Formula  System  Theory  Shortest bond length from Nb to the ligand's phenolic O [Å]  Longest bond length from Nb to the ligand's phenolic O [Å]  Shortest bond length from Nb to hydroxide [Å]  Longest bond length from Nb to hydroxide [Å]  Bond length from Nb to water [Å]
[Nb(C6H4O2)(C6H5O2)(OH)2(H2O)](aq)  distorted octahedral, singlet, ligand bound by 3 phenolic O, protonated at phenolic O; ligand, in any protonation state: catecholate  B3LYP-D4/C-PCM with no outer waters  1.924  2.032  1.911  1.924  2.329